First-principles data

Mg on Hf's site in a stack of orthorhombic Hf0.5Zr0.5O2 between TiN(111) electrodes with 5.6 more O per nm², 3.0 Å from the electrode's outer plane at interface 1, at a site bonded to 7 O, 6.3×10¹³ per cm²
functional: LAK
remark: one site in one model
Bader electron transfer from the defect to the electrode: -0.82
atoms-in-molecules (AIM) net charge on the magnesium atom: 1.76 e

substitutional N on the O site in the TiN(001)/m-HfO₂(010)/TiN(001) metal–insulator–metal stack, 4.3 Å from the electrode's outer plane at interface 1, in the monoclinic HfO2, at a site bonded to 3 Hf, 9.4×10¹³ per cm²
functional: DFT-HSE06
remark: one site in one model; includes another atom's leaving its site
Bader electron transfer from the defect to the electrode: -0.50
d(N–Hf), shortest bond of the N atom: 2.09 Å
atoms-in-molecules (AIM) net charge on the nitrogen atom: -1.81 e